r2SCAN + T-matrix and Boltzmann transport gives Cr_C in 3C-SiC in F-43m (defect charge +1, 2S = 3, off-center Cr (vacancy-interstitial-like geometry), n_def = 1×10²⁰ cm⁻³, phonon-carrier scattering not included) (remark: this method missed its lab check on dopants that give free carriers; leaves out scattering by the defect's spin or reorientation; may not be converged in the phonon mesh) a lattice thermal conductivity at 300 K (with only the defect's mass change) of 288 W/(m K).